DFT results

formula	space group	case	functional	calculated lowest direct bandgap [eV]
LaAuO	P4/nmm, tetragonal	(101) surface plane, d_slab = 14.1 Å	AM05	0.772